r2SCAN predicts that diffusion of interstitial B in tantalum metal (Ta) [P4₂/mnm] (remark: this method missed its lab check on diffusivities) has a migration energy for three-dimensional diffusion excluding zero-point energy of 1.10 eV and a migration energy for three-dimensional diffusion including zero-point energy of 1.07 eV.
PBEsol on rescaled r²SCAN geometries predicts that P migration by the interstitial mechanism in TiSi [Pnma] (remark: not checked against measurements) has a migration energy for three-dimensional diffusion excluding zero-point energy of 2.25 eV and an activation energy for three-dimensional migration including r2SCAN zero-point energy of 2.24 eV.